DFT results

Na2LiN9 [C2/m]
functional: HSE
remark: doubtful: it includes the strain energy of another functional's geometry
LiN₃–NaN₃ mixing energy (C2/m endmembers as reference): 7.558 meV per atom